[HSE] TlLaMo2O8 (I-4): calculated minimum vertical gap between the valence and conduction bands = 3.23 eV, calculated E_gap with SO coupling = 3.04 eV
[r²SCAN] K3Ag (C2/m): magnetization M = 0.00 μB per atom
[HSEsol] BeHgGeSiAs4 (I-4): cell volume per atom = 21.3 Å3/atom
[r²SCAN] HgIn4As5 (I-4): crystallographic density Dx = 6.05 g/cc, ΔE vs. competing phases = 80 meV atom⁻¹, cohesive energy of the solid = 2.67 eV per atom, total DOS at the Fermi energy = 0.34 per eV per atom
[r2SCAN+D4] TmOI (thulium oxide iodide) (P4/nmm): crystallographic density Dx = 7.50 g/cc, ΔE vs. competing phases = -110 meV atom⁻¹
[r2SCAN+rVV10] Ba3Ag8 (P-6m2): calculated E_gap = 0.00 eV
[AMSET without the carriers' screening of phonons (r2SCAN's bands fitted to HSE06's, with spin-orbit coupling)] ordered SiTe0.5S0.5 (P1), temperature: 900, bands: hse06, carriers: holes, doping: 19: AMSET hole drift mobility at T = 900 K = 7 cm² V⁻¹ s⁻¹, AMSET hole mobility along the second-best axis at 900 K = 4 cm² V⁻¹ s⁻¹, relative contribution of polar optical phonons to hole scattering in the pure crystal at 900 K = 85 %, polar optical phonon scattering rate of holes in the pure crystal at 900 K = 185.4 per ps, hole drift mobility μ computed using AMSET at a carrier density of 10¹⁹ cm⁻³ and 900 K = 7 cm² V⁻¹ s⁻¹, AMSET electrical conductivity at 900 K for a hole concentration of 10¹⁹ cm⁻³ = 11 S/cm
[r²SCAN] beta-tungsten silicide (10-12) surface: work function Φ = 4.78 eV; vs measured: WSi2 (I4/mmm): work function = 4.7 eV (approximate mid-value of reported values)
[Boltzmann equation in r2SCAN+U] Zn3MoO4 (P42/mmc), temperature: 300 (remark: without scattering by spins): average κ_lat (r2SCAN+U, 300 K) = 21.8 W/(m K), r2SCAN+U BTE phonon thermal conductivity κph in the direction of poorest heat conduction at room temperature = 19.25 W/(m K), κ_lat anisotropy ratio (max/min) at room temperature from BTE calculations using r2SCAN with a Hubbard U correction = 1.20
[r2SCAN+rVV10] CdZn3Sb8O16 (P1): ΔHf = -1.46 eV per atom
[HSE] Zn3SiAs2Se2 (P-4m2): calculated minimum vertical gap between the valence and conduction bands = 1.38 eV, calculated E_gap with SO coupling = 1.27 eV
[r²SCAN] Sr2La2CdZnTl2 (P-4m2): crystallographic density Dx = 6.96 g/cc, ΔE vs. competing phases = 24 meV atom⁻¹, cohesive energy of the solid = 2.70 eV per atom, total DOS at the Fermi energy = 0.42 per eV per atom
[r²SCAN] Cd6TeO6F6 (R-3): calculated minimum vertical gap between the valence and conduction bands = 1.76 eV
[G0W0@r2SCAN] WAs2Te2 (P3m1), start: r²SCAN: minimum direct band gap Eg (G0W0 on r2SCAN) = 1.30 eV, difference between the direct and fundamental band gaps (G0W0 from r2SCAN) = 0.23 eV
[r²SCAN] Ra8Hg4Sn3Bi (Pm-3m): magnetization M = 0.00 μB per atom
[r²SCAN] TmS (Fm-3m): majority-minus-minority spin polarisation of the current = 0.00 %, minimum plasma frequency over all directions = 7.33 eV, ωp (maximum over directions) = 7.33 eV, product of bulk resistivity and electron mean free path = 9.5 10⁻¹⁶ Ω m², best-axis ρλ product = 9.5 10⁻¹⁶ Ω m², (ρλ)_max (worst axis) = 9.5 10⁻¹⁶ Ω m²